When the 24 Zn atoms in a-GaZnO (Ga:Zn = 2:1) (defect-free, quenched sample 8) is calculated with LAK on r2SCAN geometries (remark: such values missed their lab check; a learned potential made the glass), the mean size of the quadrupole coupling C_Q of ⁶⁷Zn (over all) is 25.4 MHz, the mean size of the quadrupole coupling C_Q of ⁶⁷Zn (over the 3 bonded to 3 O) is 52.5 MHz and the mean size of the quadrupole coupling C_Q of ⁶⁷Zn (over the 20 bonded to 4 O) is 21.1 MHz.